DFT results

Crystal	Symmetry	Method	Elastic constant C44 [GPa]	Poisson's ratio (Hill average)	Longitudinal speed of sound in a polycrystal [km/s]	Transverse speed of sound in a polycrystal [km/s]	Elastic Debye temperature [K]
ScInYN₃	P3m1, no. 156	PET-OMAD-S (machine-learned potential)	80.35	0.266	6.943	3.921	557.5
HgZn₂SeTe₂	I-4m2, no. 119	Stillinger-Weber (force field)	27.55	0.336	3.565	1.772	194.9